Calculated properties

r2SCAN predicts that orthorhombic V5Ir (space group No. 65) has a unit-cell parameter a of 4.302 Å, a unit-cell edge length b of 12.53 Å, a lattice parameter c of 2.958 Å, a crystallographic density Dx of 9.309 g/cm3, an average nearest-neighbor distance of 2.543 Å and a shortest center-to-vertex distance in the V coordination polyhedron of 2.527 Å.